Calculations on tin-site lead in WSnS2Se2 [P-6m2] (1 in 4) with rVV10 yield an energy of substitution of 0.4 eV.

With DFT-HSE06, we obtain for a (10-11) film of CoPt4 (about 7 Å thick ({733} on the underlying cubic axes), with Ir for the outermost Pt) a net magnetization of 0.9 μB per atom.

With DFT-r2SCAN, we obtain for a (10-10) film of Hf3RhPd2Al3 (about 12 Å thick (on the ordered crystal's own axes), with Ag for the outermost Pd) a work function of 4.0 eV.

Calculations on a (111) film of Rb2ZrBr6 (about 12 Å thick (on the ordered crystal's own axes), with K for the outermost Rb) with DFT-HSE06 yield a computed Eg^dir of 3.953 eV.

Calculations on HfZr3S8 [R-3m] with HSE06+D3 yield an atomic volume of 24 Å³/atom.

With DFT (LDA), we obtain for the TaW4Mo (001) surface [P21/m] (15.5 Å film) a work function of 4.2 eV.

Calculations on the (100) surface of TaWO4 [Pmn21] (6.9 Å film) with DFT-HSE06 yield a density of states within about 0.2 eV of the Fermi energy of 0.130 states/eV per atom.

With DFT-r2SCAN, we obtain for a neutral Na vacancy in Na3Ba3PBi2 [P31m] (27-atom cell) a computed widest band gap in the vicinity of the Fermi level of 1.056 eV and a computed HOMO-LUMO gap of 0.000 eV.

Calculations on the CoNi2Zn (110) surface [P4/mmm] (3.6 Å film) with DFT-PBEsol yield a work function of 4.8 eV.

Calculations on CoWP2 [P63/mmc] with DFT-r2SCAN (remark: doubtful) yield a density of states within about 0.2 eV of the Fermi energy of 0.412 states/eV per atom.

With r2SCAN+rVV10, we obtain for CoNi3Al3 [Imm2] a net magnetization of 0.2 μB per atom.

Calculations on Sc6SbSe5 [C2/m] with HSE12s yield a computed VBM–CBM gap of 0.0 eV.

With DFT-PBEsol, we obtain for a neutral vacancy on the molybdenum sublattice (site 3 of 3) in Nb6Mo5Mn [Immm] (24-atom cell) a density of states within about 0.4 eV of the Fermi energy of 0.777 states/eV per atom.

Calculations on Ta2Nb [P-3m1] with DFT-r2SCAN yield an atomic volume of 18 Å³/atom.

With DFT-PBEsol, we obtain for the Sc4In2O (001) surface [I4/mmm] (7.5 Å film) a computed VBM–CBM gap of 0.0 eV.

With HSE06+D3, we obtain for a 2D sheet of Sn2ZnO3 [Pmmn] (2 layers) an energy of cleavage of 0.3 J m-2.

With SevenNet-0+D3(BJ) (machine-learned potential), we obtain for Sr2ZnPBi [P21/m] an isotropic shear modulus μ (Hill approximation) of 13.41 GPa, a Hill-averaged Young's modulus of 35.25 GPa, a ν_VRH of 0.314, an aggregate compressional wave velocity VP of 3.063 km/s, a polycrystalline transverse sound velocity of 1.595 km/s and a Debye temperature from elastic constants of 170.5 K.

With DFT-r2SCAN, we obtain for the Ta6CrRu (100) surface [I4/mmm] (11.2 Å film) a density of states within about 0.2 eV of the Fermi energy of 0.891 states/eV per atom.

Calculations on AgCuF3 [Pnma] with SevenNet-l3i5 (machine-learned potential) yield a frequency of the lowest Γ-point optical mode (negative values denote imaginary frequencies) of 39.64 cm-1.

With DFT-r2SCAN, we obtain for V2MoSi [P42/mmc] an elastic stiffness coefficient c33 of 429.5 GPa, an elastic stiffness coefficient c44 of 113.2 GPa, a ν_VRH of 0.264, an aggregate compressional wave velocity VP of 7.543 km/s, a polycrystalline transverse sound velocity of 4.273 km/s and a Debye temperature from elastic constants of 595.4 K.

Calculations on the Sr6ZnBi2 (10-10) surface [P-62m] (7.6 Å film) with BEEF-vdW yield a work function of 2.8 eV.

Calculations on scandium-site manganese in CsCl-type ScRu (1 in 16) with DFT-r2SCAN yield an energy of substitution of 1.0 eV.

With r2SCAN+D3(BJ)-ATM+SOC, we obtain for SnHg3Se4 [I-42m] (remark: doubtful: it includes the strain energy of another functional's geometry) a formation energy from the elements of -0.2 eV/atom.

With HSE03, we obtain for the (100) surface of Pd3Ni [I4/mmm] (7.6 Å film) a computed VBM–CBM gap of 0.0 eV.